DFT results

HoAl3 (space group No. 166)
functional: r²SCAN
elastic modulus c11: 157 GPa
elastic modulus c12: 34.3 GPa
elastic modulus c13: 47.2 GPa
elastic modulus c33: 179 GPa
elastic modulus c44: 79.6 GPa
elastic modulus c14: -1.0 GPa

MgNbGa2 (space group No. 123)
functional: r²SCAN
elastic modulus c11: 170 GPa
elastic modulus c12: 67.8 GPa
elastic modulus c13: 80.6 GPa
elastic modulus c33: 190 GPa
elastic modulus c44: 74.6 GPa
elastic modulus c66: 69.5 GPa

MnGa2Se2S2 (space group No. 1)
functional: r²SCAN
elastic modulus c24: -5.5 GPa
elastic modulus c25: 1.6 GPa
elastic modulus c26: 2.0 GPa
elastic modulus c34: -5.0 GPa
elastic modulus c35: 0.1 GPa
elastic modulus c36: -0.1 GPa

TbS2 (space group No. 14)
functional: r²SCAN
elastic modulus c11: 180 GPa
elastic modulus c12: 60.0 GPa
elastic modulus c13: 46.6 GPa
elastic modulus c22: 142 GPa
elastic modulus c23: 55.6 GPa
elastic modulus c33: 145 GPa

PdSe6Cl2 (space group No. 14)
functional: r2SCAN+rVV10
elastic modulus c11: 21.1 GPa
elastic modulus c12: 7.5 GPa
elastic modulus c13: 14.9 GPa
elastic modulus c22: 83.0 GPa
elastic modulus c23: 18.6 GPa
elastic modulus c33: 38.1 GPa

ScCrV2O6 (space group No. 1)
functional: r2SCAN+U
elastic modulus c11: 343 GPa
elastic modulus c12: 166 GPa
elastic modulus c13: 149 GPa
elastic modulus c22: 331 GPa
elastic modulus c23: 151 GPa
elastic modulus c33: 312 GPa

Pt3AlB (space group No. 167)
functional: r²SCAN
elastic modulus c11: 326 GPa
elastic modulus c12: 223 GPa
elastic modulus c13: 192 GPa
elastic modulus c33: 226 GPa
elastic modulus c44: 86.7 GPa
elastic modulus c14: 28.1 GPa

Mg8IrPt2 (space group C2/m)
functional: r²SCAN
elastic modulus c46: -1.2 GPa

Ca2Pt2Sn (space group Immm)
functional: r²SCAN
elastic modulus c44: 24.8 GPa
elastic modulus c55: 29.0 GPa
elastic modulus c66: 48.9 GPa

Mg2RuB6 (space group No. 55)
functional: r²SCAN
elastic modulus c44: 101 GPa
elastic modulus c55: 124 GPa
elastic modulus c66: 172 GPa

Mg5Tl2 (space group No. 72)
functional: r²SCAN
elastic modulus c44: 23.1 GPa
elastic modulus c55: 27.9 GPa
elastic modulus c66: 12.3 GPa

Cu4Au4In (space group No. 87)
functional: r²SCAN
elastic modulus c11: 216 GPa
elastic modulus c12: 77.0 GPa
elastic modulus c13: 111 GPa
elastic modulus c33: 133 GPa
elastic modulus c44: 20.1 GPa
elastic modulus c66: 11.8 GPa

Ni(NH3)2C2O4 (space group C2/c)
functional: r2SCAN+U+rVV10
elastic modulus c46: -5.9 GPa

InTaSe2 (space group P-6m2)
functional: r²SCAN
elastic modulus c11: 127 GPa
elastic modulus c12: 35.2 GPa
elastic modulus c13: 7.2 GPa
elastic modulus c33: 100 GPa
elastic modulus c44: 7.4 GPa

LaBi3Se6 (space group No. 11)
functional: r2SCAN+rVV10
elastic modulus c11: 78.6 GPa
elastic modulus c12: 31.3 GPa
elastic modulus c13: 26.4 GPa
elastic modulus c22: 84.6 GPa
elastic modulus c23: 23.0 GPa
elastic modulus c33: 51.9 GPa

Y4GeAsTe2 (space group No. 10)
functional: r2SCAN+rVV10
elastic modulus c44: 59.4 GPa
elastic modulus c55: 59.4 GPa
elastic modulus c66: 48.6 GPa
elastic modulus c15: -19.6 GPa
elastic modulus c25: 19.3 GPa
elastic modulus c35: -0.3 GPa